Computed values

Q: What does DFT-r2SCAN give for the (331) surface of PrAg2In in Fm-3m?
A: The surface energy is 1.08 J/m².

Q: What does r²SCAN+rVV10 give for the (010) surface of AgMgGaTe3 in Cm, No. 8?
A: The surface energy is 0.38 J/m².

Task: estimate the DFT-r2SCAN result for the (10-12) surface of TiVGeC in P-3m1, No. 164.
Answer: surface energy 2.19 J/m²

Q: What does r²SCAN+rVV10 give for the (102) surface of RbLiO in Pnma, No. 62?
A: The surface energy is 0.51 J/m².

Q: What does DFT-r2SCAN give for the (321) surface of Y12Ni6Zn in Im-3, No. 204?
A: The surface energy is 1.16 J/m².

Q: What does DFT-r2SCAN give for the (021) surface of Y11Ag4In9 in Cmmm, No. 65?
A: The surface energy is 1.16 J/m².

Q: What does DFT-r2SCAN give for the (001) surface of BaY2S4 in Pnma, No. 62?
A: The surface energy is 0.68 J/m².

Task: estimate the r²SCAN+rVV10 result for the (101) surface of defect chalcopyrite HgAl2Te4.
Answer: surface energy 0.46 J/m²

Task: estimate the DFT-r2SCAN result for the (01-15) surface of Sc5Se4S in R-3m.
Answer: surface energy 0.82 J/m²

Task: estimate the DFT-r2SCAN result for the (11-21) surface of TbCdSn in P63/mmc, No. 194.
Answer: surface energy 1.03 J/m²

Task: estimate the DFT-r2SCAN result for the (001) surface of Ba3Nb2S7 in I4/mmm, No. 139.
Answer: surface energy 0.36 J/m²

Task: estimate the r²SCAN+rVV10 result for the (101) surface of Sr7Bi3O2 in I4/mmm, No. 139.
Answer: surface energy 0.59 J/m²

Task: estimate the DFT-r2SCAN result for the (110) surface of Ag2HgGeSe4 in I-4, No. 82 (remark: perhaps lowered by a distortion).
Answer: surface energy 0.28 J/m²

Task: estimate the DFT-r2SCAN result for the (010) surface of Y2Co3Al9 in Cmcm, No. 63 (no spin).
Answer: surface energy 1.73 J/m²

Task: estimate the DFT-r2SCAN result for the (10-11) surface of La3O3Se in R-3, No. 148.
Answer: surface energy 0.82 J/m²

Q: What does DFT-r2SCAN give for the (130) surface of DyTiFe5Co6 in Imm2, No. 44?
A: The surface energy is 2.23 J/m².

Task: estimate the DFT-r2SCAN result for the (103) surface of NbVCr in Imma, No. 74.
Answer: surface energy 2.83 J/m²

Q: What does DFT-r2SCAN give for the (11-20) surface of BiCuTe2 in P3m1, No. 156?
A: The surface energy is 0.29 J/m².

Q: What does DFT-r2SCAN give for the (011) surface of orthorhombic chromium vanadate in Cmcm, No. 63?
A: The surface energy is 1.01 J/m².

Task: estimate the r²SCAN+U result for the (24-1) surface of mercurous tungstate in C2/c, No. 15.
Answer: surface energy 0.33 J/m²

Q: What does r²SCAN+rVV10 give for the (110) surface of InGaBi2 in I-42d, No. 122?
A: The surface energy is 0.47 J/m².

Task: estimate the DFT-r2SCAN result for the (10-11) surface of Sc3Al in P63/mmc.
Answer: surface energy 1.48 J/m²

Q: What does r²SCAN+rVV10 give for the (11-3) surface of Bi3Te2Se2 in C2/m, No. 12?
A: The surface energy is 0.33 J/m².

Task: estimate the r²SCAN+rVV10 result for the (001) surface of Sr3Al2As4 in C2/c, No. 15.
Answer: surface energy 0.78 J/m²